Simulation summary

DD-PBE0 predicts that the nitrogen-on-oxygen substitutional defect in In$_{2}$O$_{3}$ (amorphous) (replacing O that was bonded to In at 2.17, 2.18, 2.29 and 2.37 Å, Fermi energy at the conduction band edge, with respect to ½N$_{2}$ and ½O$_{2}$) (remark: a learned potential made the glass; not checked against measurements, and a related check on crystals missed; a single hole may be bound too weakly; one site in one model) has an E$_{f}$ (q = 0) of 4.67 eV.
HSE06 gives N on O's site in amorphous In-Ga oxide (In:Ga = 3:1) (at an O site originally bonded to In at 2.15 Å, In at 2.16 Å, In at 2.17 Å, In at 2.21 Å, Fermi level at the conduction band minimum, against ½N2 and ½O2) (remark: a learned potential made the glass; not checked against measurements, and a related check on crystals missed; one site in one model; includes a lasting rearrangement of the glass) an E$_{f}$ (q = +1) of 5.97 eV.
HISS predicts that interstitial oxygen in amorphous indium gallium zinc oxide (In:Ga:Zn = 5:1:6) (at a site where it rests at charge 0 as a peroxide ion, with O bonded to Zn at 1.97 Å, Zn at 1.99 Å, and O bonded to In at 2.15 Å, In at 2.24 Å, Fermi level at the conduction band minimum, against ½O2) (remark: a learned potential made the glass; not checked against measurements, and a related check on crystals missed; one site in one model) has an E$_{f}$ (q = 0) of 0.71 eV and an E$_{f}$ (q = -2) of -0.87 eV.
r2SCAN+rVV10//rev-vdW-DF2 gives MoO(H$_{2}$O)(NH$_{2}$) on β-Mo$_{2}$N(001) with both Mo and N atoms in the terminating layer (remark: the same calculation in rev-vdW-DF2 missed its lab check) a formation energy relative to Mo(s), NH$_{3}$(g), H$_{2}$O(g) and H$_{2}$(g) of -2.83 eV.
RPBE//rev-vdW-DF2 predicts that Sc(cyclo[CCHCHCHCH]) adsorbed on Al/Sc-terminated Al3Sc(111) precovered with 10.3 N per nm² (supercell area of 1.16 nm²) (remark: the same calculation in rev-vdW-DF2 missed its lab check on clean surfaces; the surface itself rearranges; the layer rearranges into a higher form than its reference, and a lower one may exist; may include a further rebuilding of the surface) has an E$_{f}$ [reference phases: Sc(s), CH$_{4}$(g), H$_{2}$(g)] of 3.50 eV and an adsorption energy difference from the bare surface (positive if weaker) of -1.99 eV.
r2SCAN gives one Cl atom replacing one O atom in amorphous In-Ga oxide (In:Ga atomic ratio 1:2) (O site with bonds to Ga (1.84, 1.88 Å) and In (2.17 Å) before defect formation, ε$_{F}$ at the CBM, μ = ½E(Cl$_{2}$) and ½E(O$_{2}$)) (remark: a learned potential made the glass; not checked against measurements; one site in one model) an E$_{f}$ (q = +1) of 2.03 eV.
RPBE//rev-vdW-DF2 gives Al(N(CH3)2)(acac) adsorbed on Al-terminated RuAl(100) (acac: acetylacetonate) (remark: the same calculation in rev-vdW-DF2 missed its lab check) a formation energy relative to Al(s), CH$_{4}$(g), H$_{2}$O(g), NH$_{3}$(g) and H$_{2}$(g) of 5.85 eV.
HSE06 predicts that a C vacancy near the interface of SiO2 on 4H-SiC(11-20) (3.8 Å into the 4H-SiC from interface 2, at a site bonded to 4 Si, Fermi level at the VBM of 4H-SiC, against graphite) (remark: one site in one model; a nearby site is lower; a lower state of another sort isn't counted; not checked against measurements) has an E$_{f}$ (q = +1) of 3.14 eV.
RPBE//rev-vdW-DF2 gives Ni(CH$_{3}$C(O)CHC(CH$_{2}$)O) on the Ni/Si-terminated NiSi(111) surface (remark: the same calculation in rev-vdW-DF2 missed its lab check) a formation energy relative to Ni(s), CH$_{4}$(g), H$_{2}$O(g) and H$_{2}$(g) of 5.45 eV.
RPBE predicts that the Al adatom on fcc Al(100) (bulk-truncated surface) (remark: not checked against measurements) has a ΔE$_{f}$ (bulk reference) of 0.38 eV.
RPBE//rev-vdW-DF2 gives WO(OH)(ads) on W(110) (remark: the same calculation in rev-vdW-DF2 missed its lab check) an E$_{f}$ [reference phases: W(s), H$_{2}$O(g), H$_{2}$(g)] of -1.45 eV.
RPBE//rev-vdW-DF2 gives CHCH$_{2}$CHC(ads) on Ir(211) (remark: the same calculation in rev-vdW-DF2 missed its lab check) an E$_{f}$ (vs. CH$_{4}$(g), H$_{2}$(g)) of 4.58 eV.
optB88-vdW//rev-vdW-DF2 gives adsorbed CHCHC on Rh(111) with preadsorbed O at 7.9 atoms/nm² (supercell area of 1.01 nm²) (remark: the same calculation in rev-vdW-DF2 missed its lab check on clean surfaces; the layer rearranges into a higher form than its reference, and a lower one may exist; the search may have missed a lower arrangement of the layer) an E$_{f}$ (vs. CH$_{4}$(g), H$_{2}$(g)) of 4.92 eV and an adsorption energy difference from the bare surface (positive if weaker) of 1.69 eV.
optB88-vdW//rev-vdW-DF2 predicts that BO adsorbed on the Al/Ir termination of IrAl(110) (remark: the same calculation in rev-vdW-DF2 missed its lab check) has an energy of formation from BH$_{3}$(g), H$_{2}$O(g) and H$_{2}$(g) of -2.35 eV.
optB88-vdW//rev-vdW-DF2 gives adsorbed Ir(CH$_{2}$CCH$_{2}$)(CO)$_{3}$ on the Si-terminated (011) facet of IrSi (axes chosen so that b < a < c) (remark: the same calculation in rev-vdW-DF2 missed its lab check) a formation energy relative to Ir(s), CH$_{4}$(g), H$_{2}$O(g) and H$_{2}$(g) of 6.72 eV.
rev-vdW-DF2 predicts that Co(CH3CH(CH2)NC(CH3)NCH(CH3)CH3)(iPr-amd) adsorbed on Co/Si-terminated CoSi(100) (iPr-amd: N,N'-diisopropylacetamidinate) (remark: this method missed its lab check) has a formation energy relative to Co(s), CH$_{4}$(g), NH$_{3}$(g) and H$_{2}$(g) of 10.97 eV.